The reaction Si-H + H2 → Si-H + H2 of one molecule with one Si-H bond in hydrogenated amorphous SiCN with 39 atomic percent hydrogen (simulated as Si36N22C28H54) (at one 1.48 Å bond picked for a low transition state, with the attacked Si bonded to 1 H and 3 C, and the leaving H to 1 Si, at the transition state) was studied in r²SCAN+rVV10 (remark: the glass is a bond-switching model; other bonds change too; the highest of 2 saddles), where its Bader atomic charge Q of the attacked silicon centre equals 2.73 e, its Bader charge of the leaving hydrogen equals -0.25 e, its Bader effective charge of the attacking H atom from the molecule equals -0.60 e and its partial charge (Bader) on the transferred H equals 0.15 e.